Computed values

Ga2Si3O9 (space group P-1, triclinic), start: r²SCAN, carriers: electrons by G0W0@r2SCAN => electron mass by G0W0, in the lightest direction 0.37 mₑ, electron mass by G0W0, in the heaviest direction 0.41 mₑ, assured density-of-states mass of the electrons by G0W0 0.38 mₑ, complexity factor of the electrons by G0W0 1, assured complexity factor of the electrons by G0W0 1
Zr3Hf4PbO16 (space group P1, triclinic), start: r²SCAN, carriers: electrons by G0W0@r2SCAN => electron mass by G0W0, in the lightest direction 3.38 mₑ, electron mass by G0W0, in the heaviest direction 15.88 mₑ, density-of-states mass of the electrons by G0W0 8.57 mₑ, assured density-of-states mass of the electrons by G0W0 8.57 mₑ, complexity factor of the electrons by G0W0 1.7, assured complexity factor of the electrons by G0W0 1.7